Calculated properties

TiFeIr2B2 in Amm2 was studied in DFT (PBE), where its calculated lowest unoccupied minus highest occupied band energy on the Brillouin-zone sampling grid (can exceed the band gap, 0 if smaller than 0.1 eV) equals 0.00 eV.
Within r2SCAN meta-GGA, tetragonal CuF6InNi in P42nm is found to have a calculated lowest unoccupied minus highest occupied band energy on the Brillouin-zone sampling grid (can exceed the band gap, 0 if smaller than 0.1 eV) of 0.00 eV.
Sr2FeSn2O7 in P-421m was studied in PBE+U, where its calculated lowest unoccupied minus highest occupied band energy on the Brillouin-zone sampling grid (can exceed the band gap, 0 if smaller than 0.1 eV) equals 0.43 eV.
Within r2SCAN meta-GGA, hexagonal NdO9Sr3V2 in P63/mmc (remark: 4f levels left out) is found to have a calculated lowest unoccupied minus highest occupied band energy on the Brillouin-zone sampling grid (can exceed the band gap, 0 if smaller than 0.1 eV) of 0.17 eV.
Within PBE+U, orthorhombic Al4Cr2O9 in Pbam is found to have a calculated lowest unoccupied minus highest occupied band energy on the Brillouin-zone sampling grid (can exceed the band gap, 0 if smaller than 0.1 eV) of 1.66 eV.
Within DFT (PBE), tetragonal Al8Mn4Tm in I4/mmm (remark: 4f levels left out) is found to have a calculated lowest unoccupied minus highest occupied band energy on the Brillouin-zone sampling grid (can exceed the band gap, 0 if smaller than 0.1 eV) of 0.00 eV.
Within PBE+U, RbMn2VO7 in P2/c is found to have a calculated lowest unoccupied minus highest occupied band energy on the Brillouin-zone sampling grid (can exceed the band gap, 0 if smaller than 0.1 eV) of 0.27 eV.
Within PBE+U, monoclinic CrF8K2V in P2/c is found to have a calculated lowest unoccupied minus highest occupied band energy on the Brillouin-zone sampling grid (can exceed the band gap, 0 if smaller than 0.1 eV) of 2.28 eV.
cubic FeMn4O8Zn in F-43m was studied in PBE+U, where its calculated lowest unoccupied minus highest occupied band energy on the Brillouin-zone sampling grid (can exceed the band gap, 0 if smaller than 0.1 eV) equals 0.00 eV.
Within DFT (PBE), monoclinic GaLaNi in P21/c is found to have a calculated lowest unoccupied minus highest occupied band energy on the Brillouin-zone sampling grid (can exceed the band gap, 0 if smaller than 0.1 eV) of 0.00 eV.
Within PBE+U, orthorhombic CrO6Si2Tl in C222 is found to have a calculated lowest unoccupied minus highest occupied band energy on the Brillouin-zone sampling grid (can exceed the band gap, 0 if smaller than 0.1 eV) of 1.36 eV.
orthorhombic Cd2GaNiO5 in Ima2 was studied in r2SCAN meta-GGA, where its calculated lowest unoccupied minus highest occupied band energy on the Brillouin-zone sampling grid (can exceed the band gap, 0 if smaller than 0.1 eV) equals 0.00 eV.